Simulation summary

Si2Cl6 adsorbed on Ni/Si-terminated NiSi(111) precovered with 7.8 Ni per nm² (1.16 nm² cell) was studied in rev-vdW-DF2 (remark: this method missed its lab check on clean surfaces; an adsorbed state may be short-lived), where its surface binding energy of the adsorbate, E_b (negative if bound) equals -1.12 eV. Within r2SCAN meta-GGA, the N_O-Li_Zn associate in InGaZnO₄ (#10) (ordered-cation cell, O site, neighbours 2 Ga + 2 Zn, d_avg = 2.03 Å, M = 2 μB (q = +2), M = 1 μB (q = +1), metastable at q = +1) (remark: one charge is never the lowest (negative U); from an extrapolated curve; such values missed their lab check) is found to have a Franck–Condon energy E_FC in final charge state +2, from the ground-state geometry of initial charge state +1 of 1.15 eV and a dimensionless Huang–Rhys coupling constant S for the defect relaxing in charge state +2 from its charge +1 geometry of 47. the aqueous equilibrium [Ru(C3H2O4)(H2O)4] + H2O ⇌ [Ru(C3H2O4)(OH)(H2O)4]⁻ + H⁺ (ligand, in any protonation state: malonate) was studied in ωB97M-V/C-PCM//B3LYP-D4 with no outer waters and a literature proton hydration energy (remark: the same calculation in ωB97M-V/SMD missed its lab check), where its pK_a at 25 °C equals 14.9. An As_O center in ordered Hf₀.₅Zr₀.₅O₂ (#2) (ordered alloy, Wyckoff 2i, site environment 1 Hf + 2 Zr + 1 O, d_avg = 2.20 Å) was studied in r2SCAN meta-GGA, where its net atomic charge of As from Bader analysis, defect charge state +7 equals 2.82 e and its net atomic charge of As from Bader analysis, defect charge state +2 equals 0.12 e.